Simulation summary

Within r2SCAN, a Si dangling bond (backed by three O) with added F near the interface of SiO2 on Si(001) (model 3) (within non-crystalline SiO2, 3.6 Å from interface no. 2) (remark: one site in one model; the site was built around H, so may be tight; a lower structure may be missing; not checked against measurements) is found to have a passivation reaction energy (negative if exothermic) exchanging atoms with F2 molecules (Fermi level at mid-gap of Si) of -6.18 eV and a passivation reaction energy (negative if exothermic) from HF, releasing 1/2 H2 (Fermi level at mid-gap of Si) of -3.36 eV.